Task: estimate the HISS result for the oxygen interstitial (O_i) in the vicinity of the SiO$_{2}$–4H-SiC(11$\bar{2}$0) interface (1.1 Å into the 4H-SiC from interface 2, bonded to 2 Si at charge 0, bonded to 2 Si at charge -2) (remark: one site in one model; its rebonding leaves an atom further out short of a bond; not converged with the cell's size; its depth differs with its charge; the same calculation in HSE06 missed its lab check).
Answer: E(-1/-2) − E$_{V}$ in terms of the 4H-SiC valence band edge 2.73 eV